First-principles data

We ran r2SCAN ΔSCF on r2SCAN+rVV10 geometries on a C atom (in C5H2F6O2; bonded to 3 F and C; one of 2 alike) of reacted hexafluoroacetylacetone (enol) (inserted into a surface Ge-Si bond) on Si0.5Ge0.5(100) with Si–OH and Ge–H on every dimer, alternating sides along the dimer row (at a coverage of 0.82/nm²) (remark: not checked against measurements; one random arrangement of the alloy; other products may be lower) and found that its initial-state part of the C 1s shift (relative to C bonded to 3 F and C in gaseous Hhfac, a mean over 2 such atoms) is -1.02 eV. When interstitial H in non-crystalline In-Sn oxide of metal ratio In:Sn = 9:1 (charge +1, H bonded to an O whose In neighbours lie at 2.14, 2.33, 2.36 Å, next O at 1.55 Å from the H) is calculated with r2SCAN (remark: a learned potential made the glass; this method's wavenumbers just missed their lab check), the harmonic O-H stretch wavenumber is 2852 cm-1, the O-H bond length is 1.009 Å and the Bader charge of H is 0.62 e. When Pd on Zr's site in monoclinic ZrO2 (P21/c) (net spin 1 μB at charge -1 and 0 μB at charge -2, in a metastable form at charge -1) is calculated with DD-r2SCAN (remark: such values missed their lab check), the emission width at 0 K (electron capture at charge -1) is 0.54 eV. When Si on Ga's site next to a vacancy of Ga in zinc-blende GaAs (F-43m) (charge 0, spin 1, about C1 symmetry, nucleus: As with 3 Ga at 2.44 to 2.46 Å, 3.91 Å from the atom with the most spin) is calculated with r2SCAN on HSE06 geometries (remark: the ground state is unsure; the isotropic part lacks core polarization; in a test radical the isotropic part was over 25% off the all-electron value), the isotropic ⁷⁵As hyperfine coupling a is 162 MHz and the axial ⁷⁵As hyperfine coupling b (A∥ = a + 2b) is 71.7 MHz. When S on O's site next to Y on Hf's site in monoclinic HfO2 (P21/c) (charge 0, spin 1/2, on the O site with 3 Hf at a mean 2.08 Å, about C1 symmetry, nucleus: Hf with 7 O at 2.06 to 2.27 Å and 1 S at 2.76 Å, 2.76 Å from the atom with the most spin) is calculated with HSE06 (remark: this charge is never the stable one), the net spin on the atom (in its Voronoi cell) is -0.007 electrons and the net d spin on the atom (in its PAW sphere) is -0.006 electrons. We ran PBEsol on the RhAl(110)/O-terminated α-quartz SiO2(0001) coincidence interface with P substituted on Rh sites (A = 1.25 nm² per solute, coincidence lattice of 10:6 surface meshes, azimuthal rotation 0°, SiO2 strained by 0.9% and -1.1%) (remark: not checked against measurements; an idealized interface, with no sites tried inside the SiO2; the partner has distorted) and found that its segregation energy from a substitutional site in bulk RhAl (negative if bound) (most stable site) is -6.03 eV. When the reaction IrCl(CO)3* → Ir(CO)3* + Cl* on Si-terminated IrSi(011) (axes b < a < c) precovered with 7.6 CH3 per nm² (1.57 nm² surface supercell) is calculated with rev-vdW-DF2 (remark: this method missed its lab check on clean surfaces' barriers; an adsorbed state may be short-lived; the saddle has no imaginary mode on a rigid slab; the surface itself rearranges; the layer rearranges into a higher form than its reference, and a lower one may exist), the activation barrier from the adsorbed reactant is 0.90 eV. We ran HSE06 on r2SCAN geometries on a Zn atom (with a share of the trapped electrons; neighbours O at 1.99, 1.99 and 2.10 Å; nearest metal In at 2.63 Å; 2.35 Å from the defect) at interstitial H (charge -1; as a hydroxyl; nearest metals Zn at 2.3 Å, Zn at 2.7 Å, Zn at 2.7 Å, Ga at 2.8 Å and In at 2.8 Å) in amorphous 1:1:4 indium-gallium-zinc oxide (remark: such values missed their lab check; a learned potential made the glass; metals trap two of the electrons, and in HSE06 such forms are almost never as stable as charge +1; includes a lasting rearrangement of the glass) and found that its quadrupole coupling C_Q of ⁶⁷Zn is 19.2 MHz and its field-gradient asymmetry η is 0.43. When an isolated Al adatom at the B-type step (triangular microfacet) on Ag(111) is calculated with transition-state theory on PBEsol with r2SCAN+rVV10's prefactor (remark: the same calculation in r2SCAN+rVV10 missed its lab check on barriers; the adatom is metastable, as it's lower once it enters or rearranges the surface; only a scale, as the barrier is under 3 kT), the rate per path of hopping on the terrace (25 °C) is 3.6e+11 s⁻¹, the rate per path of hopping on the terrace (100 °C) is 5.4e+11 s⁻¹, the rate per path of hopping on the terrace (250 °C) is 8.4e+11 s⁻¹ and the rate per path of hopping on the terrace (400 °C) is 1.1e+12 s⁻¹. We ran harmonic transition-state theory on optB88-vdW//rev-vdW-DF2 on the reaction Mo(C6H6)2* → Mo(C6H6)* + C6H6* on Mo(321) precovered with 6.6 CO per nm² (1.67 nm² cell) (remark: the same calculation in rev-vdW-DF2 missed its lab check on clean surfaces' barriers; the saddle has no imaginary mode on a rigid slab; a lower path may have been missed; may be too fast, as any rise to the separated fragments isn't counted) and found that its log10 of the reaction probability per collision from the gas (300 °C, if the layer doesn't block it) is 0.0. When the splitting of surface-bound HCOOH into surface-bound HCOO and H on the iridium (111) surface already carrying 1.9 ethylcyclopentadienyl ligands per square nanometer (1.61 nm² surface supercell) is calculated with rev-vdW-DF2, the O-H distance in the transition state (breaking bond) is 1.29 Å, the magnitude of the transition state's imaginary frequency (rigid slab) is 872 cm-1, the net Bader charge on the adsorbate in the transition state is -0.27 e and the zero-point correction to the forward barrier is -0.16 eV. When SiHI2 on CH3O-covered, Si-terminated NbSi2(10-12) (CH3O coverage 7.8 nm⁻²) (1.53 nm² surface supercell) is calculated with rev-vdW-DF2 (remark: the surface itself rearranges; includes a transfer of charge that depends on the cell, and is probably overstated), the longest I-Si bond length within the adsorbate is 2.64 Å and the Si-H bond length within the adsorbate is 1.52 Å. When substitutional As on the Ga site near the interface of Al2O3 on cation-terminated In0.5Ga0.5As(001) (depth 3.1 Å in In0.5Ga0.5As from interface 1, upper cation-terminated In0.5Ga0.5As(001)/Al2O3 interface) is calculated with HISS (remark: one site in one model; shallow levels aren't counted; the defect moves or rebonds away from this site), the stable charge with the Fermi level at the VBM of In0.5Ga0.5As is 2 e and the stable charge with the Fermi level at the CBM of In0.5Ga0.5As is 0.00 e. We ran r2SCAN on Si on C's site next to interstitial O in 4H-SiC (P63mc) (on the quasi-cubic site of C, net spin 1 μB at charge +1 and 0 μB at charge 0) (remark: one charge is never the lowest (negative U); such values missed their lab check) and found that its emission width at 0 K (electron capture at charge +1) is 0.45 eV. When a bilayer of SnSSe (S-Sn-Se from the bottom) sliding from AbC AcB to AbC BaC stacking (stacking written from the bottom layer up, anion sites capitalized) is calculated with LDA (remark: not checked against measurements), the lattice constant (fixed at the lone layer's) is 3.696 Å, the change in the electrostatic potential step (vacuum above minus below) is -88.6 mV, the switchable 2D polarization (half the magnitude of the change in the vertical dipole per area) is 0.392 pC/m, the sliding barrier (out of AbC BaC stacking) is 34.36 meV per unit cell, the sliding barrier per area (out of AbC BaC stacking) is 2.904 meV/Å² and the sliding barrier (out of AbC AcB stacking) is 19.10 meV per unit cell. When the reaction Hf(CH3O)(MeCp)2(CH3)(NH2)* → Hf(CH3O)(MeCp)2(CH3)* + NH2* on Hf/N-terminated HfN(100) is calculated with rev-vdW-DF2 (remark: this method puts whole depositions too far uphill), the reaction energy (each species adsorbed separately) is -0.46 eV.